First-principles data

[r²SCAN+rVV10] a-Si:H (10% H, H₁₂Si₁₀₈ cell), reaction Si-Si + HCl → Si-Cl + H-Si of one molecule with one Si-Si bond, at one 2.29 Å bond picked for a low transition state, with the attacked Si bonded to 4 Si, and the leaving Si to 4 Si at angles of 62°, 111° and 138° to the bond, with the molecule beside it, before it reacts (remark: a learned potential made the glass): separation between the attacked Si and the departing Si = 2.33 angstrom, distance from the molecule-derived Cl to the attacked Si site = 3.16 angstrom, distance of the transferred hydrogen atom from the molecule's chlorine atom = 1.35 angstrom, leaving Si–transferred H separation = 2.36 angstrom
[hybrid DFT (HSE06)] Si on Ti's site in a stack of amorphous HfO2 between TiN(001) electrodes, in the electrode's outer plane at interface 1, at a site bonded to 5 N + 1 O, 8.6×10¹³ per cm² (remark: one site in one model; only its sign was checked against measurements): change in n-type Schottky barrier height, ΔSBH_n (positive with rising EWF) = -0.09 eV
[harmonic transition-state theory on RPBE//rev-vdW-DF2] SiH₃N(CH₃)₂* → SiH₂N(CH₃)₂* + H* on TaSi₂(101̄2), Si-terminated, 7.9 CH₃O nm⁻² precoverage, in-plane cell area 1.53 nm² (remark: the surface itself rearranges; the layer rearranges into a lower form than its reference; an adsorbed state may be short-lived; it may split as it lands; the layer has a lower arrangement that the search missed; counts from the reactant's rearranged layer; the top may be too high, as its layer is in a higher form than the reactant's; the search may have missed a lower arrangement of the layer; may include a further rebuilding of the surface; may be too fast, as any rise to the separated fragments isn't counted; the reactant is unbound in this method, so this means little): log10 kf(200 °C) in s⁻¹ = -19.8, log10 kf(300 °C) in s⁻¹ = -14.8, log10 kf(400 °C) in s⁻¹ = -11.2
[r²SCAN ΔSCF on r²SCAN+rVV10 geometries] hydroxyl-covered monoclinic ZrO₂(1̄11) with a bridging OH density of 4.5 × 10¹⁴ cm⁻², F atom (bonded to C, and to Zr of the surface) of intact adsorbed CHF3, coverage = 0.75/nm2 (remark: its lab check passed, but had no case like this): F 1s binding energy (referenced to the vacuum level of the adsorbate-free surface, calibrated to one measured line) = 693.29 eV
[a collision-limit estimate on PBE0-D3(BJ)] gas-phase reaction ZnCpMe → ZnMe + Cp (remark: not checked against measurements): upper bound on log10(k∞/s⁻¹) at 200 °C = -13.0, upper bound on log10(k∞/s⁻¹) at 300 °C = -7.3, upper bound on log10(k∞/s⁻¹) at 400 °C = -3.4
[rev-vdW-DF2] Ir(CH₂CHCH₂)(CO)₃* → Ir(CO)₃* + CH₂CHCH₂* on Ir(211) precovered with 7.7 O atoms/nm², in-plane cell area 1.82 nm² (remark: the barrier may be too high, as the path starts above the reactants' lowest state; a lower path may have been missed): Ir–C distance in the transition state, breaking bond = 2.49 angstrom, imaginary frequency of the transition state (magnitude, rigid slab) = 79 cm^-1, net atomic Bader charges summed over the adsorbate in the transition state = -0.10 e, zero-point energy correction to the forward activation energy = -0.04 eV
[DD-PBE0 on HSE06 geometries] β-Si3N4 (space group P63/m), Ge on Si's site next to Mg on Si's site, charge -1, spin 1/2, about Cs symmetry, nucleus: Si with 4 N at 1.72 to 1.73 Å, 1.73 Å from the atom with the most spin: net unpaired spin inside the atomic Voronoi polyhedron = 0.005 electrons
[r²SCAN+rVV10] OH-terminated 4H-SiC(0001) (one OH per surface Si atom), band of the antisymmetric Hf-N stretch of N bonded to two C and Hf (mixed with the skeletal bend at N bonded to two C and Hf; rock of CH3 bonded to N; one mode per cell) at the reacting site after the step O-H* + Hf(NMe2)4 → O-Hf(NMe2)3* + HNMe2, in-plane cell area of 1.0 nm² (remark: an idealized termination; the product may have lower forms): bond length averaged over the stretching bonds = 2.070 angstrom, Cartesian IFC between the bonded atoms in the bond direction = 14.0 eV/Å²